r²SCAN predicts that FeAu2In2 (P-3m1) has an enthalpy of formation of 0.0 eV/atom.